Relaxed structures from a DFT study of O on N's site next to Sc on Ga's site in GaN (P63mc)

They can include metastable forms and reference structures, such as a clean host or a free molecule. Learned potentials proposed many of the starting structures, and made any amorphous part.

A periodic cell (Ga77N77OSc, charge +1), relaxed in HSE06:
156
Lattice="11.1469 -2.7582 5.178 -1.5924 -8.2745 10.356 6.3697 -5.5163 -10.356" pbc="T T T"
N 7.965 -6.432 -8.398
Ga 6.369 -7.354 -7.773
N 6.371 -7.352 -5.817
N 9.557 -7.358 -5.817
N 12.742 -7.359 -5.82
N 4.777 -4.599 -5.817
Ga 6.376 -9.189 -5.182
Ga 4.776 -6.437 -5.186
Ga 7.963 -6.447 -5.198
Ga 11.15 -6.441 -5.187
N 6.368 -9.199 -3.228
N 9.552 -9.194 -3.226
N 12.739 -9.197 -3.226
N 15.923 -9.195 -3.228
N 7.955 -6.451 -3.226
N 4.772 -6.438 -3.23
N 11.149 -6.447 -3.235
N 3.177 -3.675 -3.23
N 6.351 -3.673 -3.226
Ga 7.926 -4.615 -2.72
Ga 4.774 -10.115 -2.591
Ga 7.96 -10.115 -2.591
Ga 11.146 -10.112 -2.592
Ga 14.333 -10.114 -2.592
Ga 6.352 -7.369 -2.602
Ga 9.561 -7.361 -2.601
Ga 12.745 -7.362 -2.592
Ga 15.923 -7.357 -2.594
Ga 4.755 -4.604 -2.603
O 7.825 -4.672 -0.69
N 11.227 -4.642 -0.663
N 6.37 -12.87 -0.635
N 4.771 -10.119 -0.637
N 7.961 -10.11 -0.636
N 11.142 -10.103 -0.638
N 14.335 -10.115 -0.64
N 3.177 -7.359 -0.641
N 6.346 -7.369 -0.645
N 12.751 -7.373 -0.641
N 9.55 -7.335 -0.641
N 4.752 -4.609 -0.647
N 3.188 -1.839 -0.635
Sc 9.535 -3.688 -0.063
Ga 4.777 -11.956 0.005
Ga 7.96 -11.952 0.002
Ga 11.138 -11.939 0.002
Ga 14.334 -11.949 -0.004
Ga 6.357 -9.217 0.001
Ga 9.554 -9.199 0
Ga 12.745 -9.204 -0.002
Ga 7.929 -6.551 0.019
Ga 11.178 -6.458 0.003
Ga 4.755 -6.447 0.003
Ga 14.333 -6.436 -0.007
Ga 3.157 -3.676 -0.001
Ga 6.25 -3.644 0.019
Ga 1.594 -0.915 0.005
N 14.33 -11.954 1.95
N 3.187 -9.193 1.949
N 12.737 -9.195 1.95
N 4.775 -6.436 1.95
N 7.957 -6.427 1.938
N 3.185 -3.678 1.949
N 6.373 -3.683 1.938
N 9.557 -14.71 1.952
N 4.78 -11.952 1.959
N 7.961 -11.951 1.957
N 11.142 -11.949 1.954
N 6.371 -9.192 1.953
N 9.549 -9.188 1.951
N 1.593 -6.435 1.95
N 11.146 -6.436 1.951
N 9.55 -3.679 1.991
Ga 6.372 -12.869 2.595
Ga 9.553 -12.869 2.593
Ga 12.737 -12.866 2.589
Ga 4.776 -10.112 2.586
Ga 7.962 -10.114 2.592
Ga 11.145 -10.11 2.586
Ga 14.325 -10.118 2.585
Ga 3.18 -7.357 2.589
Ga 6.359 -7.357 2.592
Ga 9.559 -7.353 2.589
Ga 12.736 -7.359 2.587
Ga 1.591 -4.597 2.588
Ga 4.768 -4.602 2.593
Ga 7.959 -4.597 2.613
Ga 11.156 -4.598 2.601
Ga 3.185 -1.839 2.586
Ga 6.373 -1.831 2.59
N 14.331 -15.626 4.549
N 12.737 -12.872 4.539
N 1.615 -10.114 4.539
N 4.782 -10.11 4.54
N 11.145 -10.111 4.536
N 3.187 -7.353 4.54
N 6.37 -7.351 4.538
N 12.73 -7.358 4.538
N 9.55 -7.35 4.536
N 1.595 -4.596 4.54
N 4.779 -4.595 4.539
N 7.957 -4.6 4.549
N 11.152 -4.597 4.549
N 6.373 -12.868 4.562
N 9.552 -12.87 4.552
N 7.964 -10.114 4.551
Ga 12.738 -14.709 5.179
Ga 14.327 -11.956 5.176
Ga 4.766 -11.945 5.158
Ga 7.968 -11.948 5.187
Ga 11.151 -11.948 5.171
Ga 3.194 -9.189 5.177
Ga 6.369 -9.189 5.171
Ga 9.56 -9.188 5.171
Ga 12.734 -9.196 5.177
Ga 1.595 -6.434 5.176
Ga 4.776 -6.434 5.177
Ga 7.96 -6.437 5.183
Ga 11.143 -6.435 5.179
Ga 3.185 -3.68 5.175
Ga 6.367 -3.678 5.182
Ga 9.555 -3.677 5.175
N 12.738 -14.709 7.13
N 11.156 -11.947 7.121
N 3.184 -9.192 7.132
N 6.361 -9.185 7.122
N 9.562 -9.187 7.121
N 1.591 -6.435 7.129
N 4.773 -6.432 7.128
N 7.962 -6.438 7.131
N 11.149 -6.434 7.129
N 7.955 -11.955 7.189
Ga 9.593 -12.891 7.75
Ga 12.746 -12.871 7.764
Ga 1.592 -10.112 7.767
Ga 4.775 -10.101 7.757
Ga 7.963 -10.068 7.751
Ga 11.149 -10.111 7.765
Ga 0.001 -7.354 7.767
Ga 3.183 -7.351 7.764
Ga 6.365 -7.344 7.765
Ga 9.558 -7.349 7.766
N 4.79 -10.122 9.716
N 11.148 -10.112 9.719
N 7.961 -10.019 9.694
N 3.184 -7.353 9.719
N 6.357 -7.331 9.717
N 9.564 -7.337 9.716
Ga 11.183 -11.953 10.355
Ga 3.178 -9.183 10.356
Ga 6.365 -9.152 10.36
Ga 9.571 -9.163 10.355
N 11.149 -11.951 12.308
N 6.369 -9.19 12.308
N 9.555 -9.194 12.308
Ga 7.963 -10.103 12.957

A periodic cell (Ga77N77OSc, charge +1), relaxed in DD-r2SCAN (18.4% exact exchange):
156
Lattice="11.0986 -2.7462 5.1569 -1.5855 -8.2385 10.3138 6.342 -5.4924 -10.3138" pbc="T T T"
N 7.93 -6.405 -8.362
Ga 6.341 -7.322 -7.74
N 6.343 -7.32 -5.793
N 9.515 -7.326 -5.793
N 12.687 -7.327 -5.795
N 4.756 -4.579 -5.793
Ga 6.348 -9.149 -5.16
Ga 4.755 -6.41 -5.164
Ga 7.928 -6.419 -5.175
Ga 11.102 -6.414 -5.165
N 6.34 -9.16 -3.214
N 9.51 -9.154 -3.212
N 12.683 -9.158 -3.212
N 15.854 -9.155 -3.214
N 4.751 -6.411 -3.216
N 7.92 -6.424 -3.212
N 11.101 -6.419 -3.222
N 3.163 -3.66 -3.216
N 6.323 -3.658 -3.212
Ga 7.89 -4.597 -2.705
Ga 4.753 -10.072 -2.579
Ga 7.926 -10.072 -2.58
Ga 11.097 -10.069 -2.58
Ga 14.271 -10.071 -2.58
Ga 6.324 -7.338 -2.59
Ga 9.52 -7.329 -2.589
Ga 12.69 -7.331 -2.58
Ga 15.854 -7.325 -2.583
Ga 4.734 -4.584 -2.591
O 7.782 -4.657 -0.69
N 11.184 -4.624 -0.661
N 6.343 -12.815 -0.631
N 4.75 -10.076 -0.634
N 7.926 -10.067 -0.633
N 11.093 -10.059 -0.635
N 14.273 -10.072 -0.637
N 3.163 -7.328 -0.637
N 6.317 -7.338 -0.642
N 9.508 -7.302 -0.638
N 12.696 -7.342 -0.637
N 4.73 -4.589 -0.644
N 3.174 -1.832 -0.632
Sc 9.491 -3.674 -0.066
Ga 4.756 -11.905 0.006
Ga 7.926 -11.901 0.003
Ga 11.089 -11.887 0.004
Ga 14.272 -11.897 -0.002
Ga 6.329 -9.178 0.002
Ga 9.512 -9.158 0.001
Ga 12.69 -9.165 -0.001
Ga 7.893 -6.522 0.019
Ga 4.734 -6.42 0.003
Ga 11.13 -6.431 0.004
Ga 14.271 -6.408 -0.006
Ga 3.143 -3.661 0.001
Ga 6.223 -3.63 0.019
Ga 1.587 -0.912 0.006
N 9.516 -14.647 1.945
N 11.093 -11.898 1.947
N 14.268 -11.903 1.942
N 3.174 -9.153 1.942
N 6.344 -9.153 1.946
N 12.682 -9.156 1.942
N 9.508 -9.148 1.944
N 1.586 -6.407 1.943
N 4.754 -6.408 1.942
N 7.922 -6.399 1.93
N 11.098 -6.408 1.944
N 3.172 -3.662 1.942
N 6.346 -3.668 1.93
N 4.759 -11.901 1.952
N 7.927 -11.899 1.95
N 9.509 -3.664 1.985
Ga 6.344 -12.814 2.586
Ga 9.511 -12.813 2.584
Ga 12.681 -12.81 2.579
Ga 4.755 -10.069 2.577
Ga 7.927 -10.07 2.584
Ga 11.096 -10.067 2.577
Ga 14.262 -10.075 2.575
Ga 3.167 -7.325 2.579
Ga 6.332 -7.325 2.583
Ga 9.517 -7.321 2.58
Ga 12.681 -7.328 2.577
Ga 1.584 -4.578 2.579
Ga 4.748 -4.583 2.584
Ga 7.924 -4.577 2.603
Ga 11.108 -4.579 2.592
Ga 3.172 -1.832 2.576
Ga 6.346 -1.825 2.58
N 14.269 -15.559 4.532
N 6.346 -12.813 4.545
N 9.51 -12.815 4.535
N 12.682 -12.817 4.521
N 1.609 -10.071 4.521
N 4.762 -10.066 4.522
N 7.93 -10.071 4.535
N 11.097 -10.068 4.518
N 3.173 -7.321 4.523
N 6.343 -7.32 4.52
N 9.508 -7.318 4.518
N 12.674 -7.327 4.52
N 1.588 -4.576 4.522
N 4.758 -4.576 4.521
N 7.922 -4.58 4.531
N 11.104 -4.577 4.531
Ga 4.745 -11.894 5.139
Ga 12.683 -14.646 5.159
Ga 7.934 -11.896 5.169
Ga 11.103 -11.896 5.151
Ga 14.265 -11.905 5.156
Ga 12.679 -9.156 5.157
Ga 3.181 -9.149 5.157
Ga 6.342 -9.149 5.151
Ga 9.518 -9.148 5.151
Ga 1.588 -6.406 5.157
Ga 4.756 -6.406 5.157
Ga 7.925 -6.41 5.164
Ga 11.094 -6.407 5.159
Ga 3.171 -3.665 5.155
Ga 6.34 -3.662 5.162
Ga 9.514 -3.661 5.155
N 12.683 -14.646 7.102
N 11.108 -11.895 7.093
N 3.171 -9.152 7.104
N 6.333 -9.145 7.094
N 9.522 -9.148 7.092
N 1.584 -6.408 7.101
N 4.752 -6.404 7.099
N 7.927 -6.41 7.103
N 11.101 -6.406 7.1
N 7.919 -11.904 7.165
Ga 9.552 -12.836 7.719
Ga 12.691 -12.815 7.734
Ga 1.586 -10.068 7.736
Ga 4.755 -10.058 7.727
Ga 11.101 -10.067 7.734
Ga 7.929 -10.024 7.72
Ga 0.001 -7.322 7.737
Ga 3.169 -7.319 7.734
Ga 6.337 -7.312 7.735
Ga 9.517 -7.317 7.735
N 4.769 -10.079 9.677
N 11.1 -10.069 9.68
N 7.927 -9.971 9.654
N 3.171 -7.322 9.68
N 6.329 -7.298 9.678
N 9.523 -7.305 9.678
Ga 11.136 -11.901 10.315
Ga 3.165 -9.144 10.315
Ga 6.337 -9.112 10.319
Ga 9.531 -9.123 10.315
N 11.101 -11.9 12.259
N 6.341 -9.151 12.258
N 9.514 -9.155 12.258
Ga 7.929 -10.06 12.906

A periodic cell (Ga77N77OSc, charge +1), relaxed in r2SCAN:
156
Lattice="11.1433 -2.7573 5.1844 -1.5919 -8.2718 10.3687 6.3676 -5.5145 -10.3687" pbc="T T T"
N 7.962 -6.431 -8.408
Ga 6.367 -7.352 -7.78
N 9.554 -7.356 -5.825
N 12.738 -7.357 -5.827
N 6.369 -7.35 -5.825
N 4.775 -4.598 -5.825
Ga 6.374 -9.186 -5.186
Ga 4.774 -6.436 -5.19
Ga 7.96 -6.445 -5.202
Ga 11.146 -6.44 -5.191
N 6.366 -9.196 -3.232
N 9.549 -9.191 -3.231
N 12.735 -9.195 -3.23
N 15.918 -9.192 -3.232
N 7.952 -6.45 -3.23
N 4.77 -6.437 -3.234
N 11.145 -6.445 -3.239
N 3.176 -3.675 -3.234
N 6.348 -3.672 -3.23
Ga 7.923 -4.615 -2.72
Ga 4.772 -10.113 -2.592
Ga 7.958 -10.113 -2.592
Ga 11.142 -10.109 -2.593
Ga 14.329 -10.111 -2.593
Ga 6.35 -7.367 -2.602
Ga 9.558 -7.358 -2.602
Ga 12.741 -7.36 -2.593
Ga 15.918 -7.355 -2.596
Ga 4.753 -4.603 -2.604
O 7.815 -4.675 -0.694
N 11.227 -4.641 -0.664
N 6.368 -12.866 -0.636
N 4.769 -10.117 -0.638
N 7.958 -10.108 -0.637
N 11.138 -10.1 -0.639
N 14.33 -10.113 -0.641
N 3.176 -7.358 -0.642
N 6.343 -7.368 -0.646
N 12.747 -7.371 -0.641
N 9.547 -7.332 -0.643
N 4.749 -4.608 -0.648
N 3.187 -1.839 -0.636
Sc 9.528 -3.69 -0.063
Ga 4.775 -11.953 0.007
Ga 7.957 -11.949 0.004
Ga 11.134 -11.936 0.005
Ga 14.329 -11.946 -0.001
Ga 6.355 -9.215 0.004
Ga 9.551 -9.196 0.002
Ga 12.741 -9.201 0
Ga 7.926 -6.549 0.021
Ga 11.174 -6.456 0.005
Ga 4.754 -6.445 0.005
Ga 14.329 -6.434 -0.005
Ga 3.156 -3.675 0.002
Ga 6.247 -3.643 0.021
Ga 1.593 -0.915 0.007
N 7.954 -6.425 1.94
N 6.371 -3.682 1.941
N 9.554 -14.706 1.954
N 14.326 -11.951 1.952
N 4.778 -11.949 1.961
N 7.959 -11.947 1.959
N 11.138 -11.946 1.957
N 3.186 -9.19 1.952
N 6.369 -9.19 1.955
N 9.546 -9.186 1.953
N 12.733 -9.193 1.952
N 1.592 -6.433 1.953
N 4.773 -6.434 1.952
N 11.143 -6.434 1.953
N 3.184 -3.677 1.952
N 9.548 -3.678 1.995
Ga 6.37 -12.865 2.6
Ga 9.55 -12.865 2.598
Ga 12.733 -12.862 2.594
Ga 4.774 -10.109 2.592
Ga 7.959 -10.111 2.598
Ga 11.141 -10.108 2.592
Ga 14.32 -10.115 2.59
Ga 3.179 -7.355 2.594
Ga 6.357 -7.355 2.598
Ga 9.556 -7.351 2.595
Ga 12.733 -7.357 2.592
Ga 1.59 -4.596 2.594
Ga 4.767 -4.601 2.598
Ga 7.957 -4.595 2.617
Ga 11.153 -4.597 2.606
Ga 3.184 -1.839 2.591
Ga 6.371 -1.831 2.595
N 12.733 -12.869 4.544
N 1.615 -10.111 4.544
N 4.781 -10.107 4.545
N 11.142 -10.108 4.542
N 3.186 -7.351 4.546
N 12.726 -7.356 4.543
N 6.368 -7.349 4.543
N 9.547 -7.348 4.541
N 1.594 -4.595 4.546
N 4.777 -4.594 4.544
N 14.326 -15.622 4.555
N 6.371 -12.864 4.567
N 9.549 -12.866 4.558
N 7.962 -10.112 4.557
N 7.955 -4.599 4.554
N 11.149 -4.596 4.555
Ga 12.734 -14.704 5.187
Ga 14.322 -11.952 5.185
Ga 4.764 -11.942 5.167
Ga 7.966 -11.944 5.196
Ga 11.148 -11.944 5.179
Ga 3.193 -9.186 5.185
Ga 6.368 -9.186 5.179
Ga 9.557 -9.186 5.179
Ga 12.73 -9.193 5.185
Ga 1.595 -6.432 5.185
Ga 4.775 -6.432 5.185
Ga 7.957 -6.436 5.192
Ga 11.139 -6.433 5.187
Ga 3.184 -3.679 5.184
Ga 6.365 -3.677 5.191
Ga 9.552 -3.676 5.183
N 12.734 -14.705 7.139
N 11.152 -11.943 7.13
N 3.183 -9.189 7.14
N 6.359 -9.182 7.131
N 9.56 -9.185 7.129
N 1.591 -6.434 7.138
N 4.772 -6.43 7.136
N 7.959 -6.436 7.14
N 11.145 -6.432 7.137
N 7.952 -11.951 7.199
Ga 9.59 -12.887 7.762
Ga 12.742 -12.867 7.776
Ga 1.592 -10.109 7.778
Ga 4.774 -10.099 7.769
Ga 7.961 -10.065 7.763
Ga 11.146 -10.108 7.776
Ga 0.001 -7.352 7.779
Ga 3.182 -7.349 7.776
Ga 6.363 -7.342 7.777
Ga 9.555 -7.347 7.777
N 4.788 -10.118 9.727
N 11.145 -10.109 9.73
N 7.959 -10.014 9.705
N 3.184 -7.351 9.73
N 6.355 -7.329 9.729
N 9.561 -7.335 9.728
Ga 11.179 -11.948 10.37
Ga 3.178 -9.181 10.371
Ga 9.569 -9.161 10.371
Ga 6.363 -9.15 10.375
N 11.146 -11.948 12.323
N 6.367 -9.188 12.323
N 9.552 -9.192 12.323
Ga 7.961 -10.1 12.975
